Simulation summary

According to r2SCAN+rVV10, one Ar atom in amorphous-phase Nb2O5 (most stable site in a single supercell, center 2.61 Å from the nearest unperturbed host atom, shortest guest–host distance d(Ar–O) = 2.77 Å, static) (remark: a learned potential made the glass) has an Ar Bader charge of -0.01 e, a maximum host-atom displacement of 0.19 Å and a strain energy of the glass network of 0.14 eV.

According to r2SCAN+rVV10, one Ar atom in porous organosilicate glass (SiCOH) with two methyl groups to three Si (modelled as Si27C18O45H54) (at one cell's bottleneck, centred 2.52 Å from the nearest atom of the undisturbed glass, closest contact Ar to H 2.83 Å, at the transition state) (remark: the glass is a bond-switching model) has an Ar Bader charge of 0.00 e, a maximum host-atom displacement of 0.32 Å and a strain energy of the glass network of 0.02 eV.

At the r2SCAN+rVV10 level, one Ar atom in amorphous GeS2 (at one cell's lowest site, centred 3.35 Å from the nearest atom of the undisturbed glass, closest contact Ar to S 3.40 Å, at rest) (remark: a learned potential made the glass) shows an Ar Bader charge of -0.02 e, a maximum host-atom displacement of 0.10 Å and a strain energy of the glass network of 0.01 eV.

At the r2SCAN+rVV10 level, one Ar atom in a-SiO2 (normal density, bond-switching model) (at the transition state in the bottleneck of one simulation cell, within a ring of 7 Si and 7 O, centered 2.33 Å from the nearest atom of the unperturbed glass, shortest contact Ar···O 2.58 Å) (remark: the glass is a bond-switching model) shows an Ar Bader charge of -0.01 e, a maximum host-atom displacement of 0.27 Å and a strain energy of the glass network of 0.27 eV.

At the r2SCAN+rVV10 level, one Ar atom in amorphous-phase Si4O5N2 (transition state at the bottleneck of one cell, in a ring of 6 Si, 3 N and 3 O atoms, centered 2.01 Å from the nearest atom of the unperturbed glass, shortest contact Ar–O 2.62 Å) (remark: a learned potential made the glass) shows an Ar Bader charge of -0.03 e, a maximum host-atom displacement of 0.65 Å and a strain energy of the glass network of 0.64 eV.

According to r2SCAN+rVV10, one Ar atom in BPSG with an atomic ratio B:P:Si = 3:2:14 (modeled as Si28B6P4O75) (most stable site in a single supercell, center 3.01 Å from the nearest unperturbed host atom, shortest guest–host distance d(Ar–O) = 3.09 Å, static) (remark: the glass is a bond-switching model) has an Ar Bader charge of 0.00 e, a maximum host-atom displacement of 0.09 Å and a strain energy of the glass network of 0.00 eV.

According to r2SCAN+rVV10, one Ar atom in amorphous organosilicate dielectric (SiCOH) with a CH2 bridge fraction of 0.25 (model composition Si32C16O48H32) (most stable site in a single supercell, center 3.32 Å from the nearest unperturbed host atom, shortest guest–host distance d(Ar–H) = 3.33 Å, static) (remark: the glass is a bond-switching model) has an Ar Bader charge of 0.00 e, a maximum host-atom displacement of 0.03 Å and a strain energy of the glass network of 0.00 eV.